With RPBE, we obtain for diffusion of the Si self-interstitial along the (101) twin boundary in C54 TiSi2 (a < b < c) (remark: not checked against measurements) a defect segregation energy with respect to bulk TiSi₂ (negative = bound) of 0.28 eV.